Calculations on Mg5Au (space group Cmmm) with r²SCAN yield a gold 5d density of states at the Fermi energy per eV per gold atom of 0.033.